First-principles data

Formula	Space group	System	Theory	Remark	Result
rutile TiO2	P42/mnm	Cu on Ti's site, charge -2, spin 1/2, about C2h symmetry	DD-PBE0 on HSE06 geometries	-	N↑ − N↓ summed over all Cu atoms 0.71 electrons; N↑ − N↓ summed over all O atoms 0.29 electrons; N↑ − N↓ summed over all Ti atoms 0.00 electrons
OZn	-	copper incorporated on the zinc sublattice, Q = 0, S = 1/2, point group ~Cs	PBEsol on HSE06 geometries	not a gapped ground state in this method; its structure isn't quite that of the measured centre	N↑ − N↓ summed over all Cu atoms 0.60 electrons; N↑ − N↓ summed over all O atoms 0.36 electrons; N↑ − N↓ summed over all Zn atoms 0.04 electrons
monoclinic HfO2	-	copper incorporated on the hafnium sublattice, Q = +1, S = 1, ~C1	HSE	a lower, rearranged state exists; the ground state is unsure	N↑ − N↓ summed over all Cu atoms 0.00 electrons; N↑ − N↓ summed over all Hf atoms -0.05 electrons; N↑ − N↓ summed over all O atoms 2.05 electrons